According to WC, Cs2Zn2AsSb (P-6m2) has a formation energy from the elements of -0.40 eV atom⁻¹. According to DFT (LDA), ordered Cs0.5Rb0.5Cl (P4/mmm) has an electron effective mass m* of 0.33 m0. According to PET-OMAD-S (machine-learned potential), BaMgAg (P-6m2) has a bulk modulus B of 26 GPa. At the AM05 level, GeSi2 (Fddd) shows a DOS within ~0.2 eV of E_F of 0.417 states/eV per atom. At the DFT-r2SCAN level, Ba2N2F (C2/c) shows a DOS within ~0.2 eV of E_F of 0.369 states/eV per atom. According to DFT-HSE06, PdP2S6 (Pmna) has a formation energy from the elements of -0.25 eV atom⁻¹. At the DFT-PBEsol level, BaCaPdO4 (P2/m) shows a transverse elastic wave velocity in the polycrystal of 2.963 km s⁻¹ and a Debye characteristic temperature from elastic data of 388.1 K. According to DFT-HSE06, YAgPb2S4 (P2/m) has a calculated smallest valence-to-conduction band gap at the same k-point of 1.942 eV.